DFT results

Formula & Symmetry & Theory & Computed E$_{gap}$ [eV] \\
\hline
cubic TiPtSi & F-43m & HSE & 1.67 \\
monoclinic RbTaSBr$_{4}$ & C2 & HSE & 2.93 \\
monoclinic Cu$_{2}$InTeS$_{2}$ & Cc & HSE & 0.00 \\
rhombohedral Li$_{7}$PuO$_{6}$ & R3 & HSE & 3.06 \\
Rb3RuH7 & Fmm2 & r²SCAN & 2.94 \\
orthorhombic SrNiN & Pnma & HSE & 1.05 \\
triclinic Cu$_{13}$P$_{2}$ & P-1 & r²SCAN & 0.00 \\
MnW3(PO4)6 & R3 & r²SCAN+U & 0.83 \\
monoclinic Sc$_{4}$Cr$_{2}$Si$_{3}$C$_{3}$ & C2/c & HSE & 0.00 \\
monoclinic Cu$_{2}$Ga$_{2}$Te$_{3}$S & C2 & HSE & 1.48 \\
KPbCo2Br8 & R-3 & HSE & 0.17 \\
orthorhombic LaGa$_{4}$Al & Cmcm & r²SCAN & 0.00 \\